First-principles data

Compound  Space group  Method  Heat capacity per unit mass at constant volume and 298 K [J/(g K)]
yttrium dititanate  C2/m, #12  r2SCAN  0.540